First-principles data

According to harmonic transition-state theory on optB88-vdW//rev-vdW-DF2, Pt(CH3)(CO)* dissociation into Pt(CH3)* and CO* on Pt(111) (remark: the same calculation in rev-vdW-DF2 missed its lab check on barriers) has a log10 of the forward rate constant in s⁻¹ at 200 °C of 9.4, a log10 of the forward rate constant in s⁻¹ at 300 °C of 10.1, a log10 of the forward rate constant in s⁻¹ at 400 °C of 10.5 and a lg(k_rev/s⁻¹) at 300 °C, site-normalised, unit coverages of 10.3.